Simulation summary

V3CoAg3O8 (P-1) was studied in PBE+U, where its cell volume per atom equals 13 Å³ per atom.
Within PBE, Mo2NbTi (Imm2, orthorhombic) (uniaxial strain ε = +0.8% along [100]) is found to have a cell volume per atom of 16 Å³ per atom.